First-principles data

## K2(NH3)H2 (P3m1)
PBE results
cell volume per atom: 16 A^3/atom

## ScZr2Si6 (Cmcm)
r2SCAN results
cell volume per atom: 17 A^3/atom